DFT results

formula, space group, case, theory, remark, result, experimental value
DyNb2Ga4, I4/mmm, (101) surface, r²SCAN, -, E_ads(F) from r2SCAN -1.792 eV, -
Zr4MgN5, C2/m, (201) surface, r²SCAN, -, specific surface energy 1.63 J/m2, -
WTaN, P4/nmm, Vac_N⁰ defect, r2SCAN with the RPA's correction, -, nitrogen vacancy energy E_vac with the random-phase approximation (RPA) correction 3.13 eV, -
Dy2InSi2, Pbam, -, r²SCAN, 4f moments left out, total magnetic moment per atom 0.00 μB/atom, -
Pt2AgSe3, P-3m1, -, r²SCAN, -, bulk modulus K 63 GPa, -
BeZnTe2, I-42d, Vac_Te⁰ defect, r2SCAN+rVV10, -, net moment change per monovacancy (ΔM_vac) 0.00 μ_B, -
Zn3Ag2Y, P6/mmm, (20-21) surface, r²SCAN, -, vacuum work function 3.84 eV, -
Nb36OsSi23, Pmm2, -, r²SCAN, -, bulk modulus K 204 GPa, -
YCuSi2, Cmcm, (111) surface, r²SCAN, -, specific surface energy 1.08 J/m2, -
tetragonal dimolybdenum boride, -, -, r²SCAN, -, formation energy from the elements -0.33 eV per atom, formation enthalpy -106.8 kJ/mol (tetragonal)
Ti2GaGe3, Amm2, -, RPBE, −0.49 eV on another face, RPBE-calculated nitrogen adsorption energy ΔE_N* -0.10 eV, -
alpha-copper(I) tetrachloroaluminate, -, -, r²SCAN, -, single-particle level of the hole polaron measured from the VBM 0.68 eV; self-trapping energy EST of a hole 0.26 eV, -
bismuth oxysulfide, Pnnm, Ti_Bi defect, "the study of a defect (r2SCAN, against HSE06's band edges)", -, defect formation energy at mid-gap under the most favorable growth conditions 1.27 eV, -
Y15VO32, Cm, -, r²SCAN, -, G-modulus 52 GPa; E-modulus 141 GPa, -
La2RhSi, R3m, -, r2SCAN+rVV10, -, G-modulus 11 GPa; E-modulus 30 GPa, -
InMg9, P-6m2, -, r²SCAN, -, mass per unit volume 2.43 g/cm^3; energy above the lowest-energy combination of other phases 30 meV per atom; cohesive energy (E_coh) 1.79 eV per atom; density of states at the Fermi level 0.39 per eV per atom, -
CdAg2GeSe4, I-4, -, r2SCAN+rVV10, -, formation energy from the elements -0.35 eV per atom, -
Rb3SbSe3, P213, -, r2SCAN+rVV10, -, bulk modulus K 15 GPa, -
Ga2SeS, P-3m1, -, HSE, -, calculated minimum vertical gap between the valence and conduction bands 2.06 eV; calculated band gap with SOC 2.04 eV, -
Hf2GeO6, C2/m, -, r2SCAN+U, -, mass per unit volume 9.14 g/cm^3; energy above the lowest-energy combination of other phases 151 meV per atom, -
Sn2InNi2Co2Sc, P-4m2, (113) surface, r²SCAN, -, vacuum work function 4.05 eV, -
MgGd3N, Pm-3m, -, r2SCAN+rVV10, -, cell volume per atom 23.7 Å³/atom, -
In2CuLiSe4, I-4, -, r²SCAN, -, mass per unit volume 5.05 g/cm^3; energy above the lowest-energy combination of other phases 4 meV per atom; cohesive energy (E_coh) 3.35 eV per atom, -
Ga3Ti2Zr3, P63/mcm, -, r²SCAN, -, γ (most stable face and termination) 1.84 J/m2; work function Φ for the most stable facet and termination 3.66 eV, -
Co2FeLu2, Immm, -, r²SCAN, -, γ (most stable face and termination) 1.10 J/m2; work function Φ for the most stable facet and termination 3.53 eV, -
chalcopyrite silver indium sulfide, -, -, r²SCAN, -, G-modulus 15 GPa; E-modulus 41 GPa, -
In3ScS6, R3, Vac_S⁰ defect, r²SCAN, -, net moment change per monovacancy (ΔM_vac) 0.00 μ_B, -
Nb3TaLi4O12, R3, -, HSE, -, cell volume per atom 10.5 Å³/atom, -
AlCdSbS, Pca21, -, r²SCAN, -, G-modulus 24 GPa; E-modulus 63 GPa, -
Ga2TlHo6, Immm, (110) surface, r²SCAN, -, specific surface energy 1.19 J/m2, -
Au3BaSi, I4mm, (112) surface, RPBE, "on the Si side of (112), O next to Ba, H to Ba and Si", DFT-RPBE H2O dissociation barrier starting from the gas-phase molecule 0.19 eV; activation barrier Ea for H2O(ads) dissociation calculated with the RPBE functional 0.70 eV; ETS for H2O dissociation in RPBE 0.193 eV, -
In2CuAsTe2, Cc, -, r²SCAN, -, mass per unit volume 5.79 g/cm^3; energy above the lowest-energy combination of other phases 15 meV per atom; cohesive energy (E_coh) 3.04 eV per atom, -